{"compound": "intermetallic Au4CuGa2", "space_group": "Pbam", "method": "HSE", "DOS within ~0.4 eV of EF [states/eV per atom]": 0.249}
{"compound": "intermetallic Zr2AuAg", "space_group": "I4/mmm", "system": "Cd_Au, 1 in 8", "method": "r²SCAN", "DOS within ~0.4 eV of EF [states/eV per atom]": 0.927}
{"compound": "Ta4AlC3 MAX phase", "system": "W_Ta (3-fold site), 12.5% W", "method": "SCAN+rVV10", "DOS within ~0.4 eV of EF [states/eV per atom]": 0.333}
{"compound": "Nb5SiAs2", "space_group": "C2/c", "system": "neutral Nb-on-As antisite, 32-atom cell", "method": "r²SCAN", "DOS within ~0.4 eV of EF [states/eV per atom]": 0.531}
{"compound": "TaIr", "space_group": "Pmma", "method": "HISS", "DOS within ~0.4 eV of EF [states/eV per atom]": 0.564}
{"compound": "intermetallic Pt2CuGa3", "space_group": "R-3c", "system": "neutral Cu_Ga, 24-atom cell", "method": "r²SCAN", "DOS within ~0.4 eV of EF [states/eV per atom]": 0.319}
{"compound": "cobalt indate", "space_group": "Fd-3m", "system": "neutral V_Co, 28-atom cell", "method": "GGA-PBEsol", "DOS within ~0.4 eV of EF [states/eV per atom]": 0.284, "spin polarisation in the vicinity of the Fermi level [%]": -98.25, "net spin magnetisation per cell [μB]": 11, "largest on-site spin moment [μB]": 2.757}
{"compound": "FeCoAs4", "space_group": "P2/m", "system": "neutral Co vacancy, 24-atom cell", "method": "GGA-PBEsol", "DOS within ~0.4 eV of EF [states/eV per atom]": 0.398, "spin polarisation in the vicinity of the Fermi level [%]": 6.10, "net spin magnetisation per cell [μB]": 1.308, "largest on-site spin moment [μB]": 0.647}